Task: estimate the PBEsol result for the band of the symmetric Si-C stretch of CH3 bonded to Si (mixed with the symmetric Si-O stretch of O bonded to two Si; one mode per cell) at the reacting site before the step O-SiMe3* + ZrCl4 → O-ZrCl3* + SiMe3Cl (earlier: SiMe3(NMe2) binds at O-H and loses NMe2 as HNMe2) on α-cristobalite SiO2(101) with 4.9 single silanols per nm² (1.6 nm² cell).
Answer: average interatomic distance in the bonds that stretch 1.864 Å